Within r2SCAN, FeB (Cmcm, orthorhombic) (remark: another defect is cheaper) is found to have an energy of the cheapest swap of two unlike atoms of 4.44 eV.

Bi10Te3 (R-3m) was studied in r2SCAN, where its energy of the cheapest swap of two unlike atoms equals 0.12 eV.

antiperovskite Co3ZnN was studied in r2SCAN, where its energy of the cheapest swap of two unlike atoms equals 1.31 eV.

Within r2SCAN, Li3Ni4Si2 (P-3m1, trigonal) is found to have an energy of the cheapest swap of two unlike atoms of 0.67 eV.

Fe2Ga5 (P4/mbm, tetragonal) (elements: metals) was studied in r2SCAN, where its energy of the cheapest swap of two unlike atoms equals 1.49 eV.

La3Pd6Ga2 (Im-3m, cubic) was studied in r2SCAN (remark: another defect is cheaper), where its energy of the cheapest swap of two unlike atoms equals 0.90 eV.

Co3Pt (Pm-3m) (elements: metals) was studied in r2SCAN, where its energy of the cheapest swap of two unlike atoms equals 0.63 eV.

Sr3GaN3 (P63/m) was studied in r2SCAN, where its energy of the cheapest swap of two unlike atoms equals 4.06 eV.